r2SCAN-D4//ωB97X-D3(BJ) predicts that the gas-phase dissociative ionization e⁻ + InMe(SiMe3) → In(SiMe3) + CH3⁺ + 2 e⁻ (remark: not checked against measurements) has a thermochemical threshold energy at 0 K of 11.59 eV.
RPBE//rev-vdW-DF2 gives H atom transfer from adsorbed CH2C(CH2)N to the Al-terminated θ-CuAl2(001) surface, leaving CH2C(CH)N* (remark: not checked against measurements; the surface itself rearranges) a reaction energy (each species adsorbed separately) of 1.09 eV.
DFT (r2SCAN) gives a Ga atom (with a share of the trapped electrons; neighbours O at 1.84, 1.85 and 1.97 Å; nearest metal Ga at 2.46 Å; 1.34 Å from the defect) at an O vacancy (charge 0; the missing O was bonded to 1 In and 2 Ga; nearest metals Ga at 1.3 Å, Ga at 1.6 Å, In at 2.2 Å, In at 3.4 Å and Ga at 3.4 Å) in In-Ga-Zn oxide (amorphous, 1:4:1 metal atomic ratio) (remark: a learned potential made the glass) a gain of s electrons in the atom's sphere (relative to the same atom without the defect) of 0.09.
HISS predicts that a near-interface O vacancy in HfO2/SiO2/strained Si0.75Ge0.25(001) (in-plane lattice constant of Si) (0.3 Å into the Si0.75Ge0.25 from interface 1, the upper (001) face of Si0.75Ge0.25 against SiO2, total charge 0, reaction: Si-Si + H2O → Si-OH + H-Si) (remark: one path at one site in one model; not checked against measurements) has an energy of the initial state relative to the neutral site alone and H2O in the gas of -1.58 eV, an energy of the transition state relative to the neutral site alone and H2O in the gas of 1.95 eV and an energy of the final state relative to the neutral site alone and H2O in the gas of 0.03 eV.
one-shot HSE06 on r2SCAN+rVV10 orbitals and geometries predicts that a freestanding (010)-oriented Hf0.5Zr0.5O2 thin film 6 cation layers thick, cut from the ferroelectric orthorhombic Pca2_1 phase (c as the polar axis, Hf layers alternating with Zr layers, each surface carrying 1 adsorbed HCl per 27 Å²) (remark: not checked against measurements) has a surface energy (mean of both faces, relative to the crystal and free HCl at 0 K) of 0.7 J/m², an energy relative to the bulk monoclinic (P21/c) phase and free HCl at 0 K of 258.4 meV per cation, an energy of the crystal that it was cut from relative to the bulk monoclinic (P21/c) phase of 66.1 meV per cation and an energy change from the bare film (per HCl taken up, negative if favorable) of -1.885 eV.
ωB97M-V//ωB97X-D3(BJ) predicts that the gas-phase dissociative ionization e⁻ + As(NH2)3 → As(NH2)2 + NH2⁺ + 2 e⁻ (remark: not checked against measurements) has a thermochemical threshold energy at 0 K of 14.10 eV.
r2SCAN on HSE06 geometries gives Sn on Hf's site in monoclinic HfO2 in P21/c (charge +1, spin 1/2, about C1 symmetry, nucleus: O with 3 Hf at 2.03 to 2.16 Å, 2.82 Å from the atom with the most spin) (remark: in a test radical the isotropic part was over 25% off the all-electron value) an isotropic ¹⁷O hyperfine coupling a of -10.0 MHz and an axial ¹⁷O hyperfine coupling b (A∥ = a + 2b) of -11.3 MHz.
DFT (r2SCAN) predicts that an B atom inserted into amorphous TiN (starting positions at the largest voids, after relaxation, mean over sites) (remark: a learned potential made the glass) has a Bader charge of B (at rest) of 1.20 e, a Bader volume of B (at rest) of 5.7 Å³, a magnetic moment of B (at rest) of 0.0 μB and a distance from B to its nearest atom (at rest) of 1.48 Å.